First-principles data

crystal, symmetry, case, functional, remark, formation enthalpy [eV per atom]
Sr2NbTiO6, #123, -, PBEsol, -, -3.14
SeS, #1, ordered P1 structure with 67% unlike-atom pairs, PET-MAD-S 1.6 (machine-learned potential), doubtful: it includes the strain energy of another functional's geometry, 0.07
CdHgTe2, #156, ordered P3m1 structure with 12% unlike-atom pairs, LDA, doubtful: it includes the strain energy of another functional's geometry, -0.21
Pt2GeSi, #11, -, r²SCAN, doubtful: it includes the strain energy of another functional's geometry, -0.59